Calculated properties

| Crystal | Symmetry | Theory | Result |
|---|---|---|---|
| VCr4Mn5 | P4/mmm | r2SCAN | m(V) -2.07 Bohr magnetons |
| FeIrMgO6 | P-31c, No. 163 | r2SCAN+U | m(Fe) 3.95 Bohr magnetons; m(Ir) -0.69 Bohr magnetons |
| La3Co2Ge7 | Cmmm | r2SCAN | m(Co) 0.54 Bohr magnetons |
| Eu2Na3Sb3Sr | Amm2, No. 38 | r2SCAN+rVV10 | m(Eu) 6.94 Bohr magnetons |